Calculated properties

Calculations on a neutral V(Zn) center (4-fold site) in Sr2Au4AgZn3 (P-4m2, No. 115) (supercell size: 30 atoms) with r²SCAN yield a mean outward relaxation of the nearest neighbours around the defect of 0.166 angstrom and a largest displacement magnitude among host-lattice atoms of 0.213 angstrom. With r²SCAN, we obtain for a neutral V(Al) center in Co3AlSi5 (P-1, No. 2) (supercell size: 36 atoms) (remark: doubtful: the result may have an error that comes from the set-up or the analysis) a mean outward relaxation of the nearest neighbours around the defect of -0.063 angstrom. Calculations on a neutral V(Rh) center (12-fold site) in Rh3PtGa2 (P2/m, No. 10) (supercell size: 24 atoms) with r²SCAN yield a mean outward relaxation of the nearest neighbours around the defect of -0.041 angstrom and a largest displacement magnitude among host-lattice atoms of 0.085 angstrom. With r²SCAN, we obtain for a neutral O vacancy (site 4 of 4) in WTiO4 (P21) (24-atom cell) a mean outward relaxation of the nearest neighbours around the defect of -0.005 angstrom and a largest displacement magnitude among host-lattice atoms of 0.122 angstrom. Calculations on a neutral Pd(Ba) center in BaPd4Bi2 (P42/mnm, No. 136) (supercell size: 28 atoms) with r²SCAN yield a mean outward relaxation of the nearest neighbours around the defect of -0.046 angstrom and a largest displacement magnitude among host-lattice atoms of 0.709 angstrom. With r²SCAN, we obtain for a neutral In vacancy in YSc3In2N6 (P-3m1) (36-atom cell) a mean outward relaxation of the nearest neighbours around the defect of 0.117 angstrom and a largest displacement magnitude among host-lattice atoms of 0.133 angstrom. With r²SCAN, we obtain for a neutral Pd vacancy in PdCu6 (R-3m) (28-atom cell) a mean outward relaxation of the nearest neighbours around the defect of -0.209 angstrom and a largest displacement magnitude among host-lattice atoms of 0.219 angstrom. With r²SCAN, we obtain for a neutral In-on-I antisite (site 1 of 3) in TlIn4I5 (R-3m) (30-atom cell) a mean outward relaxation of the nearest neighbours around the defect of -0.313 angstrom and a largest displacement magnitude among host-lattice atoms of 0.323 angstrom. With r²SCAN, we obtain for a neutral V(Al) center (site 5 of 5) in CoPtNi3Al5 (P4mm, No. 99) (supercell size: 40 atoms) a mean outward relaxation of the nearest neighbours around the defect of -0.036 angstrom and a largest displacement magnitude among host-lattice atoms of 0.071 angstrom. Calculations on a neutral B vacancy in Na2B2Se7 (P-1) (44-atom cell) with HSE06 yield a mean outward relaxation of the nearest neighbours around the defect of -0.108 angstrom and a largest displacement magnitude among host-lattice atoms of 1.302 angstrom. With r2SCAN+D3(BJ), we obtain for a neutral V(P) center in Al2NP (R3m, No. 160) (supercell size: 52 atoms) a mean outward relaxation of the nearest neighbours around the defect of -0.218 angstrom and a largest displacement magnitude among host-lattice atoms of 0.363 angstrom. With r²SCAN, we obtain for a neutral V(Ir) center in BaIr2BP (I4mm, No. 107) (supercell size: 25 atoms) a mean outward relaxation of the nearest neighbours around the defect of -0.152 angstrom and a largest displacement magnitude among host-lattice atoms of 0.299 angstrom.